First-principles data

Calculations on the etch step *Zr + *OH + HF(g) + NH3(g) → *Zr-F + H2O(g) + NH3(g) (HF turning OH into H2O, with NH3 as the proton's relay) on hydroxylated ZrO2(-111) (monoclinic) bearing 2.3 terminal OH/nm², 2.3 bridging OH/nm² and 2.3 H2O/nm² (cell area 1.33 nm²) with r²SCAN+rVV10 (remark: the saddle covers only a later part of the step) yield a Zr-F distance at the transition state (a bond that the reaction forms) of 2.04 Å, a N-H distance at the transition state (a bond that the reaction forms) of 1.04 Å, a O-H distance at the transition state (a bond that the reaction forms) of 1.18 Å, a scissile F–H bond length in the transition structure of 1.69 angstrom, a scissile N–H bond length in the transition structure of 1.33 angstrom and a scissile O–Zr bond length in the transition structure of 2.26 angstrom.